Calculated properties

Task: estimate the r2SCAN result for interstitial C at the perfect 60° dislocation in C in Fd-3m (Burgers vector 1/2⟨110⟩, line along ⟨110⟩, glide plane (111), core structure: glide set, with a 5/7 ring and its core atoms paired along the line, one defect per 10.1 Å of line) (remark: this method missed its lab check in Si).
Answer: dislocation binding energy for a Fermi level 0.06 eV above the valence band maximum, positive if attractive 7.94 eV and dislocation binding energy for a Fermi level 3.38 eV above the valence band maximum, positive if attractive 8.98 eV

Task: estimate the r2SCAN result for an O atom (bonded to 2 In, 1 Ga and 1 Zn; 2.88 Å from the defect) at an O vacancy holding one H (charge +1; as H on metal; the missing O was bonded to 3 In; nearest metals In at 2.1 Å, In at 2.3 Å, In at 2.5 Å, Zn at 3.4 Å and In at 3.5 Å) in amorphous In-Ga-Zn oxide (In:Ga:Zn = 5:1:6) (remark: not checked against measurements; a learned potential made the glass; without the cell's charged background, about 0.2 eV higher per unit of positive charge; with the core hole its sign may differ).
Answer: initial-state oxygen 1s core-electron binding energy minus its mean value in the film without defects 0.44 eV and initial-state O 1s core-level binding energy shift relative to the same atom in the defect-free structure 0.05 eV

Q: What does r²SCAN+rVV10 give for a C atom (in C4H13N2O3Si; bonded to 3 H and N; one of 3 alike) of the adsorbed product of the step O-SiH(NMe2)2* + O3 → O-SiH(NMe2)(NMeCH2-OOOH)* (earlier: SiH(NMe2)3 binds at O-H and loses NMe2 as HNMe2) on silanol-terminated SiO2 (α-cristobalite, (101) face) with 4.9 single ≡Si–OH sites per nm² (coverage = 0.61/nm2) (remark: the product may have lower forms)?
A: The C-H bond length (min) is 1.09 Å, the largest bonded C–H distance is 1.10 Å, the C-N bond distance is 1.48 Å and the height relative to the topmost heavy atom of the surface before adsorption is 1.8 Å.

Q: What does LDA give for a 5-layer stack of H-MoTe2 in AbA BcB CaC BcB CaC stacking (atomic planes listed from the bottom, A/B/C for anions and a/b/c for cations) (remark: not checked against measurements)?
A: The calculated band gap is 0.77 eV.

Q: What does r2SCAN give for an H atom (neighbours Ga at 1.54 Å (which has 3 O), Ga at 2.10 Å (5 O); nearest O at 2.41 and 2.42 Å) at an O vacancy with two H 3.5 and 4.1 Å away (charge 0; as two H on metals; the missing O was bonded to 1 In and 2 Ga; the metals nearest to the vacant site are Ga at 2.0 Å, In at 2.0 Å, Ga at 2.3 Å, In at 3.0 Å and In at 3.5 Å) in amorphous ternary oxide containing indium and gallium in a mole ratio of 1 to 2 (remark: such values missed their lab check, which had only other elements; a learned potential made the glass)?
A: The C_Q(²H) is 0.088 MHz and the EFG tensor asymmetry is 0.17.

Q: What does binary-encounter-Bethe (BEB) theory on G0W0 levels//ωB97X-D3(BJ) give for gaseous LuCl (name: lutetium monochloride) (remark: not checked against measurements)?
A: The total EI cross section (8 eV) is 0.358 Å², the total EI cross section (10 eV) is 1.12 Å², the total EI cross section (12 eV) is 1.83 Å², the total EI cross section (15 eV) is 3.35 Å², the total EI cross section (20 eV) is 5.29 Å² and the total EI cross section (30 eV) is 7.46 Å².

Task: estimate the r²SCAN+rVV10 result for a single V adatom on bare MgO(100) (remark: functionals disagree on its spin).
Answer: minimum adatom–O distance at the TS of the lowest-barrier hop 2.13 Å, vertical distance above the clean surface's outermost atom at the saddle of the minimum-barrier hop 1.92 Å, Bader partial charge at the lowest-barrier hop's transition state 0.06 e and adatom spin moment magnitude (Hirshfeld) at the lowest-barrier hopping saddle point 2.88 Bohr magnetons

Task: estimate the HSE06 result for a N atom occupying an O lattice site complexed with a N atom occupying an O lattice site (NO–NO) in theta-aluminum oxide in C2/m (spin-1/2 center with net charge -1 and nearly C_2h symmetry, on one oxygen site with 3 Al neighbors at 1.79 Å on average and another with 3 at 1.79 Å on average) (remark: this charge is never the stable one).
Answer: sum of Al atomic spin populations 0.01 electrons, sum of N atomic spin populations 0.94 electrons and sum of O atomic spin populations 0.05 electrons